Calculated properties

ωB97X-D3(BJ) gives the reactant complex (RC) for the ligand-exchange reaction RhCl3 + SiH(CH3)3 → RhHCl2 + SiCl(CH3)3 in the gas phase (singlet) (remark: a ground state's spin is unsure) an entropy at 298 K and 1 bar relative to the separated reactants of -172.4 J/(mol K).
ωB97M-V//ωB97X-D3(BJ) gives the gas-phase oxidative addition TaHCp2 + HBr → TaH2Cp2Br (remark: this method missed its lab check on transition metals' reaction enthalpies; strong spin-orbit coupling is left out) a reaction enthalpy at 298 K of -203.0 kJ/mol, a Gibbs energy of reaction at 100 °C and 1 bar of -138.0 kJ/mol, a Gibbs energy of reaction at 200 °C and 1 bar of -120.2 kJ/mol, a Gibbs energy of reaction at 300 °C and 1 bar of -102.3 kJ/mol and a Gibbs energy of reaction at 400 °C and 1 bar of -84.4 kJ/mol.
r²SCAN+rVV10//rev-vdW-DF2 predicts that the surface reaction TiI4* → TiI3* + I* on the silicon-terminated (111) face of C54-phase TiSi2 at an initial CH3 coverage of 8.8 per nm² (1.36 nm² cell) (remark: the same calculation in rev-vdW-DF2 missed its lab check on clean surfaces' barriers; the surface itself rearranges; the layer rearranges into a higher form than its reference, and a lower one may exist; may include a further rebuilding of the surface; it binds differently on the clean surface; the clean surface's value is doubtful) has an energy of the transition state less that on the clean surface, both relative to the gas of 1.88 eV.
DD-PBE0 on HSE06 geometries gives a Hf substitutional on Y adjacent to an O vacancy in cubic Y2O3 (charge 0, spin 1/2, on the Y site with 6 O at a mean 2.28 Å, about C1 symmetry, nucleus: O with 4 Y at 2.23 to 2.29 Å, 4.51 Å from the atom with the most spin) an isotropic ¹⁷O hyperfine coupling a of -8.65 MHz, an axial ¹⁷O hyperfine coupling b (A∥ = a + 2b) of -1.63 MHz, a quadrupole coupling eQVzz/h of ¹⁷O of 0.56 MHz and a net spin on the atom (in its Voronoi cell) of 0.037 electrons.